DFT results

Ru_Al in RuAl(110) (Al/Ru termination, site depth 4.2 Å); rev-vdW-DF2 (remark: magnetic, but relaxed without spin); Δz of Ru from the topmost clean-surface atoms (positive outward): -4.22 Å; Ru displacement from the ideal lattice site: 0.00 Å; d_Ru–Ru (Ru atom to closest Ru): 2.60 Å; Ru–Al nearest-neighbour distance: 2.98 Å; net charge on ruthenium (Bader partitioning): -0.06 e; Δr_max (host atoms): 0.07 Å